Compound & Case & Theory & Remark & Thermochemical threshold energy at 0 K [eV] \\
\hline
the gas-phase ion-pair formation e⁻ + C6F6 → C6F5⁺ + F⁻ + e⁻ & parent molecule: hexafluorobenzene & ωB97M-V//ωB97X-D3(BJ) & not checked against measurements; a ground state's spin is unsure; spin-contaminated & 11.60 \\
gas-phase dissociative electron attachment e⁻ + SnEtCl2 → SnEtCl + Cl⁻ & - & PBE0-D3(BJ)//ωB97X-D3(BJ) & not checked against measurements & -0.81 \\
gas-phase dissociative electron attachment e⁻ + NMe2Pr → (CH3)2NCHCH2CH3⁻ + H & parent molecule: N,N-dimethylpropylamine & B2GP-PLYP-D3(BJ)//ωB97X-D3(BJ) & not checked against measurements & 4.10 \\
the gas-phase dissociative ionization e⁻ + TiHF2 → TiHF + F⁺ + 2 e⁻ & - & CCSD(T)//ωB97X-D3(BJ) & not checked against measurements & 23.87 \\
EI fragmentation V(NH₂)₄ + e⁻ → [NH₂]⁺ + V(NH₂)₃ + 2e⁻ (gas phase) & - & CCSD(T)//ωB97X-D3(BJ) & not checked against measurements; some of this molecule's thresholds have a large triples correction & 14.58 \\
dissociative ionization of gaseous SFCl into SF + Cl⁺ + 2 e⁻ by electron impact & - & PBE0-D3(BJ)//ωB97X-D3(BJ) & not checked against measurements & 15.81 \\
electron-induced dipolar dissociation of gaseous ZrCl₃(OCH₂CF₃) into Cl⁻ and rearranged ZrCl₂(OCH₂CF₃)⁺ & - & B2GP-PLYP-D3(BJ)//ωB97X-D3(BJ) & not checked against measurements & 8.33 \\
gas-phase ion-pair formation e⁻ + Te(SiMe3)Cl → Te(SiMe3)⁺ + Cl⁻ + e⁻ & - & CCSD(T)//ωB97X-D3(BJ) & not checked against measurements & 6.98 \\